Computed values

MACE-MPA-0 (machine-learned potential) run on CoMo₁₁ in No. 71 finished: incompressibility = 280 GPa
DFT-r2SCAN run on Pt₂PdMn₃ in No. 156 (remark: not the ground state) finished: incompressibility = 132 GPa
MACE-MPA-0 (machine-learned potential) run on Sr2ZnO2I2 in C2/m finished: incompressibility = 40 GPa
DFT-PBEsol run on Sr₂AgMg in No. 11 finished: incompressibility = 24 GPa
DFT-HSE06 run on KYbBr₃ in No. 221 finished: incompressibility = 23 GPa
DFT-r2SCAN run on Ti₅Mo₄ in No. 164 finished: incompressibility = 161 GPa
PET-OMAD-S (machine-learned potential) run on ordered Cs₀.₂₅K₀.₂₅Na₀.₅CdP in No. 107 finished: incompressibility = 21 GPa
DFT-r2SCAN run on Au₆InSb in No. 139 finished: incompressibility = 114 GPa
MACE-MPA-0 (machine-learned potential) run on ordered TiV₂Mo₀.₅W₀.₅Ge₂ in No. 8 finished: incompressibility = 151 GPa
MACE-MPA-0 (machine-learned potential) run on TiCu3 in Pm-3m finished: incompressibility = 112 GPa
DFT-PBEsol run on ZnWS₄ in No. 13 finished: incompressibility = 27 GPa
SevenNet-l3i5 (machine-learned potential) run on BiNbO₄ in No. 15 finished: incompressibility = 101 GPa